DFT results

compound; space group; case; theory; net magnetic moment [μB per atom]
rhombohedral Sr3Cr2N8; R-3m, #166; using the Sr3Cr2O8 cell parameters; HLE17; 0.46